Q: What does r2SCAN+rVV10 shifted to the HSE06 gap give for LaMnInTe$_{3}$ [Pnma]?
A: The zero-frequency electronic refractive index is 3.25, the electronic dielectric constant is 10.6, the optical constant n at 589 nm is 4.19, the birefringence in the long-wavelength limit is 0.014, the birefringence at a wavelength of 589 nm is 0.345 and the E$_{onset}$ (direct absorption, α = 1/μm) is 1.75 eV.

Q: What does r2SCAN shifted to the HSE06 gap give for Li6Hf2O7 [C2/c]?
A: The zero-frequency electronic refractive index is 1.80, the electronic dielectric constant is 3.25, the optical constant n at 589 nm is 1.83, the birefringence in the long-wavelength limit is 0.019, the birefringence at a wavelength of 589 nm is 0.020 and the Abbe number is 48.

Q: What does r2SCAN+rVV10 shifted to the HSE06 gap give for SrGa$_{2}$Se$_{2}$S$_{2}$ [Cccm]?
A: The zero-frequency electronic refractive index is 2.32, the electronic dielectric constant is 5.37, the optical constant n at 589 nm is 2.42, the birefringence in the long-wavelength limit is 0.221, the birefringence at a wavelength of 589 nm is 0.260 and the Abbe number is 17.

Q: What does r2SCAN+rVV10 shifted to the HSE06 gap give for C$_{18}$H$_{17}$N$_{3}$O$_{2}$ [P$\bar{1}$]?
A: The zero-frequency electronic refractive index is 1.80, the electronic dielectric constant is 3.23, the optical constant n at 589 nm is 1.87, the birefringence in the long-wavelength limit is 0.259, the birefringence at a wavelength of 589 nm is 0.353 and the Abbe number is 11.